Calculated properties

Task: estimate the PET-OMat-S (machine-learned potential) result for ScYSi₃Ge₃ (space group C2/m, monoclinic).
Answer: E_form -0.35 eV atom⁻¹

Q: What does DFT-r2SCAN give for neutral N in an interstitial position (Nᵢ) in AlCu₄Sc (space group F4̄3m, cubic) (24-atom cell, from the pure elements)?
A: The E_f is 0.27 eV.